Formula & Symmetry & Functional & Magnetic moment [μB/atom] \\
\hline
MoNbB & Cmcm & r2SCAN meta-GGA & 0.00 \\
Ru7B3 & P6_3mc & r2SCAN meta-GGA & 0.00 \\